Simulation summary

r2SCAN+rVV10 shifted to the HSE06 gap gives ordered FrBr0.75Cl0.25 [No. 221] a refractive index in the long-wavelength limit of 1.64, a clamped-ion dielectric permittivity ε(∞) of 2.70, a refractive index at 589 nm of 1.67, an Abbe no. of 38, a direct absorption onset at α = 1 μm⁻¹ of 5.18 eV and a computed energy difference ΔE (absorption onset minus band gap) of 0.11 eV.
r2SCAN meta-GGA predicts that Ca2TiO4 [I4/mmm] has a hole effective mass in the ab plane of 2.2 mₑ and an effective mass of holes in the c direction of 0.88 mₑ.
r2SCAN meta-GGA gives Ca2Pt2Zn3Ga [No. 8] a small-sphere absorption in water over the 400–700 nm range of 23 μm²/μm³ and a small-sphere absorption in water over the 700–1350 nm range of 4.6 μm²/μm³.
r2SCAN+rVV10 gives SrEu2SbBr3 [No. 123] an optical dielectric constant (real part, 633 nm) of 6.1 and an imaginary part of the dielectric function at 633 nm of 2.4.
r2SCAN+rVV10 predicts that SrPd2Bi3 [C2/m] has an average Sr Bader charge of 1.37 e, an average Pd Bader charge of -0.72 e and an average Bi Bader charge of 0.02 e.
r2SCAN shifted to the HSE06 gap gives LuBiO3 [No. 148] a direct absorption onset at α = 1 μm⁻¹ of 3.72 eV, a computed energy difference ΔE (absorption onset minus band gap) of 0.03 eV, a direct absorption onset at α = 10 μm⁻¹ of 4.56 eV, an optical absorption coefficient for vertical transitions at a wavelength of 589 nm of 0.00 per μm and a limiting efficiency of a 0.5-micrometre-thick solar cell based on the direct absorption spectrum of 0.4 %.
r2SCAN meta-GGA gives Li3NdEr2Se6 [C2/m] a me* along a of 0.42 mₑ, a me* along b of 0.42 mₑ and an electron effective mass perpendicular to the ab plane of 0.54 mₑ.
r2SCAN meta-GGA gives LaPt10Bi [No. 47] a density of states at the Fermi level of 0.66 per eV per atom.
r2SCAN meta-GGA predicts that Li4U3NpS8 [No. 166] has a magnetization M of 0.8 μ_B/atom.
r2SCAN meta-GGA gives CaPt4Bi [No. 216] a density of states at the Fermi energy including spin-orbit interaction of 0.57 per eV per atom.
r2SCAN meta-GGA gives Na3Er(PO4)2 [No. 12] a heat of formation of -2.8 eV atom⁻¹.
r2SCAN meta-GGA gives TaFe4Rh [No. 216] a second-order elastic constant C11 of 287 GPa, a second-order elastic constant C12 of 146 GPa and a second-order elastic constant C44 of 102 GPa.